First-principles data

Task: estimate the r2SCAN+rVV10 result for the reaction Al(hfac)2* + F* → Al vacancy + AlF(hfac)2(g) at a top Al atom (originally bonded to 6 F) on α-AlF3(01-12), six-coordinated site (1.92 nm² slab cell) (remark: not checked against measurements; a state may be metastable).
Answer: energy cost of releasing the etch product from the surface into the gas phase 5.84 eV